Simulation summary

We ran DFT-PBEsol on monoclinic InCu$_2$ScO$_4$ (C2/m) (remark: doubtful) and found that its average ε$_∞$ is 5.711 and its polarization-averaged long-wavelength refractive index is 2.390.
In experiments on Cu2O (Pn-3m), the electronic permittivity is 6.2 (298 K). We ran DFT-PBEsol on rhombohedral red copper oxide (R$\bar{3}$m) (remark: doubtful) and found that its average ε$_∞$ is 4.782.
As measured, unstrained CdSiAs2 (I-42d) has an electronic permittivity of 11.6 (in the basal plane). When CdSiAs2 (I-42d) (on the lattice of ZnSiAs2) is calculated with DFT-PBE (remark: doubtful), the average ε$_∞$ is 12.71 and the polarization-averaged long-wavelength refractive index is 3.565.
Experimentally, AlP (F-43m) has an electronic permittivity of 7.56 and a refractive index of 3 (zincblende, at 500 nm). We ran DFT-PBEsol on zinc-blende AlP (F-43m) and found that its average ε$_∞$ is 8.371, its polarization-averaged long-wavelength refractive index is 2.893 and its optical anisotropy Δn (n$_e$ − n$_o$) is 0.000.
In experiments on unstrained SiC (3C, F-43m), the electronic permittivity is 6.5. In experiments on unstrained SiC (cubic, F-43m), the refractive index is 2.65 (at 589 nm). In experiments on unstrained SiC (phase not stated), the size of the birefringence is 0.043 (single crystal, at 589 nm). When beta-carborundum ((001) biaxial strain, ε$_∥$ = +1%, ε$_⊥$ = 0) is calculated with PBE+D3(BJ), the average ε$_∞$ is 7.001, the polarization-averaged long-wavelength refractive index is 2.646 and the optical anisotropy Δn (n$_e$ − n$_o$) is -0.009.
We ran DFT-r2SCAN on trigonal Hf$_2$ThO$_6$ (P$\bar{3}$1m) and found that its average ε$_∞$ is 4.182, its polarization-averaged long-wavelength refractive index is 2.045 and its optical anisotropy Δn (n$_e$ − n$_o$) is -0.105.
When tetragonal Zn$_2$CdS$_2$Se (I$\bar{4}$m2) is calculated with DFT-PBEsol (remark: doubtful), the average ε$_∞$ is 6.698 and the polarization-averaged long-wavelength refractive index is 2.588.
When unstrained PbFCl (P4/nmm) is measured, the refractive index is 2.15 (single crystal, at 420 nm). When hexagonal PbFCl (P6$_3$/mmc) (+1% uniaxial deformation along [0001]) is calculated with DFT-PBE, the average ε$_∞$ is 4.511, the polarization-averaged long-wavelength refractive index is 2.124 and the optical anisotropy Δn (n$_e$ − n$_o$) is 0.005.